amorphous SiO<sub>2</sub> with a methylated surface, used as a model of SiOCH, having 2.8 Si-CH<sub>3</sub> and 1.4 OH per square nanometer, Si2H6 adsorbed, 1.45 nm² cell by transition-state theory on optB88-vdW//r2SCAN+rVV10 (remark: not checked against measurements; one patch of a glass that a learned potential made; the slab may have a lower form) → Arrhenius activation energy E<sub>a</sub>,des for desorption of the intact molecule, T = 250 °C 0.49 eV, log10(k<sub>des</sub>/s⁻¹) for molecular desorption at 150 °C 9.3, log10(k<sub>des</sub>/s⁻¹) for molecular desorption at 250 °C 10.4, log10(k<sub>des</sub>/s⁻¹) for molecular desorption at 350 °C 11.2, log10(k<sub>des</sub>/s⁻¹) for molecular desorption at 450 °C 11.7
amorphous Si<sub>3</sub>N<sub>4</sub> with 4.3×10¹⁴ cm⁻² NH<sub>2</sub> and 4.3×10¹⁴ cm⁻² NH, HfCl4 adsorbed on a full inhibitor layer of acetic acid (bound by AcOH + NH2* → C2H3O2* + NH3; 4.3 per nm²), 1.16 nm² cell by transition-state theory on ωB97M-V//r2SCAN+rVV10 (remark: not checked against measurements; one patch of a glass that a learned potential made; the slab has a lower form; with estimated vibrations) → Arrhenius activation energy E<sub>a</sub>,des for desorption of the intact molecule, T = 250 °C 1.98 eV, log10(k<sub>des</sub>/s⁻¹) for molecular desorption at 150 °C -5.6, log10(k<sub>des</sub>/s⁻¹) for molecular desorption at 250 °C -1.1, log10(k<sub>des</sub>/s⁻¹) for molecular desorption at 350 °C 2.0